First-principles data

When SiH3Cl* → SiH2Cl* + H* on Si-precovered Ni/Si-terminated NiSi(111) (2.6 Si/nm²) (1.16 nm² surface supercell) is calculated with rev-vdW-DF2 (remark: this method missed its lab check on clean surfaces' barriers; the clean surface's value is doubtful; it binds differently on the clean surface), the transition-state energy relative to that on the clean surface, both referenced to the gas phase is 0.13 eV.

We ran optB88-vdW//rev-vdW-DF2 on the reaction H2* → 2 H* on Si-terminated CoSi2(111) precovered with 16.1 Si per nm² (1.12 nm² surface supercell) (remark: the same calculation in rev-vdW-DF2 missed its lab check on clean surfaces' barriers; the clean surface was searched harder than the layer; the clean surface's value is doubtful; it binds differently on the clean surface) and found that its transition-state energy relative to that on the clean surface, both referenced to the gas phase is 0.22 eV.

We ran optB88-vdW//rev-vdW-DF2 on the reaction RhCl(CO)2* + O* → RhCl(CO)* + CO2* on Rh(111) precovered with 6.0 O per nm² (1.01 nm² cell) (remark: the same calculation in rev-vdW-DF2 missed its lab check on clean surfaces' barriers; the layer rearranges into a higher form than its reference, and a lower one may exist; the barrier may be too low, as DFT didn't follow the whole path; the clean surface's value is doubtful) and found that its transition-state energy relative to that on the clean surface, both referenced to the gas phase is 1.27 eV.

We ran r²SCAN+rVV10//rev-vdW-DF2 on RuO2* dissociation to RuO* + O* on C/Ru(0001) with 3.9 C atoms/nm² (1.02 nm² surface supercell) (remark: the same calculation in rev-vdW-DF2 missed its lab check on clean surfaces' barriers; the search may have missed a lower arrangement of the layer; the clean surface was searched harder than the layer) and found that its transition-state energy relative to that on the clean surface, both referenced to the gas phase is 0.74 eV.

When the reaction AlH3(N(CH3)3)* → AlH3* + N(CH3)3* on Ir(111) precovered with 11.6 F per nm² (1.03 nm² surface supercell) is calculated with optB88-vdW//rev-vdW-DF2 (remark: the same calculation in rev-vdW-DF2 missed its lab check on clean surfaces' barriers; only an estimate, as no saddle converged; the clean surface's value is doubtful), the transition-state energy relative to that on the clean surface, both referenced to the gas phase is -1.15 eV.

When the reaction MoCp(CO)2(NO)* + H* → Mo(CO)2(NO)* + CpH* on Mo(110) precovered with 11.4 H per nm² (1.75 nm² surface supercell) is calculated with r²SCAN+rVV10//rev-vdW-DF2 (remark: the same calculation in rev-vdW-DF2 missed its lab check on clean surfaces' barriers; only an estimate, as no saddle converged; the clean surface's cell may differ in width; the clean surface's value is doubtful), the transition-state energy relative to that on the clean surface, both referenced to the gas phase is 2.83 eV.

When the reaction HCl* → Cl* + H* on Co/Si-terminated CoSi(100) precovered with 8.5 Cl per nm² (1.17 nm² surface supercell) is calculated with r²SCAN+rVV10//rev-vdW-DF2 (remark: the same calculation in rev-vdW-DF2 missed its lab check on clean surfaces' barriers; the surface itself rearranges; the slab's lower magnetic state isn't used; it binds differently on the clean surface), the transition-state energy relative to that on the clean surface, both referenced to the gas phase is 1.02 eV.

When the reaction Cu(hfac)2* → Cu(hfac)* + hfac* on Al-terminated θ-CuAl2(001) precovered with 2.7 C2H5 per nm² (1.83 nm² cell, hfac: hexafluoroacetylacetonate) is calculated with r²SCAN+rVV10//rev-vdW-DF2 (remark: the same calculation in rev-vdW-DF2 missed its lab check on clean surfaces' barriers; the surface itself rearranges; DFT didn't follow the whole path; it binds differently on the clean surface), the transition-state energy relative to that on the clean surface, both referenced to the gas phase is 0.14 eV.